HSE06 run on oxygen interstitial close to the amorphous ZrO2/amorphous Al2O3 interface, within amorphous Al2O3, 5.1 Å off interface 2, attached to 2 O in charge state q = +2, to 3 Al in charge state q = -2 (remark: one site in one model; a metastable level; its depth differs with its charge; this method missed its lab check) finished: E(+2/+1) − EV, with EV of amorphous ZrO2 = 1.26 eV, E_CBM(a-ZrO2) − ε(+2/+1) = 3.80 eV, E(+2/+1) − EV, with EV of amorphous Al2O3 = 0.96 eV, E_CBM(a-Al2O3) − ε(+2/+1) = 4.48 eV
HSE06 run on oxygen vacancy (V_O) close to the interface between amorphous ZrO2 and amorphous SiO2, site in the amorphous SiO2 film, 0.3 Å off interface 2, bonds to 1 silicon and 2 zirconium (remark: one site in one model; includes a wider rearrangement of the stack; this method missed its lab check) finished: E(+2/0) − EV, with EV of amorphous ZrO2 = 4.19 eV, E_CBM(a-ZrO2) − ε(+2/0) = 0.87 eV, E(+2/0) − EV, with EV of amorphous SiO2 = 4.66 eV, E_CBM(a-SiO2) − ε(+2/0) = 2.82 eV